- orthorhombic tridymite (SiO2) in C2221, -1% uniaxial strain along [001]: DFT (r2SCAN) lowest zone-centre optic mode frequency (negative when imaginary) 52.86 cm⁻¹
- NiAlGe in #216, uniaxial strain ∥ [110]: +0.8%: HSEsol (remark: without LO-TO splitting) top zone-centre optical mode 302 cm⁻¹
- ordered Mg₀.₇₅Zn₀.₂₅O in #47: BLYP mean atomic volume 10.1 Å³/atom
- NbAg4 in I4/m, -3% biaxial strain in the (001) plane: DFT (r2SCAN) mean atomic volume 16.9 Å³/atom
- Ca₃Sn₂PbTe₆ in #12: SevenNet-0 (machine-learned potential) mean atomic volume 34.1 Å³/atom
- WFeCoSi in #216: PBEsol+SOC calculated energy band gap 0.00 eV
- HfVC in Fmmm: PET-OMat-S (machine-learned potential) B_0 207 GPa
- KFeI₄ in #81: DFT (PBEsol) hole effective mass (harmonic mean over directions) 1.560 m₀, largest normal-mode wavenumber at the simulation cell's Brillouin-zone center 244.2 cm⁻¹, highest spin magnetic moment among all atomic sites 3.516 μ_B
- HgBe3S2Te2 in R3m: hybrid DFT (HSE06) ΔE_f -0.59 eV/atom
- CoMn₃Ni₄ in #123, uniaxial strain ∥ [110]: +1.6%: DFT (PBEsol) (remark: not the ground state) a 2.435 Å, unit-cell parameter c 14.23 Å, D_calc 9.025 g cm⁻³, mean distance to the closest neighbouring atom 2.435 Å, shortest Mn–neighbor distance in the first coordination shell 2.435 Å, maximum distance from Mn to its first-shell neighbors 2.494 Å
- Ti3GaN in P4/mbm: hybrid DFT (HSE06) D(E) averaged from about 0.4 eV below to about 0.4 eV above E_F 0.552 states/eV per atom
- Hf2Ti2O in P4/mmm: hybrid DFT (HSE06) calculated energy band gap 0.00 eV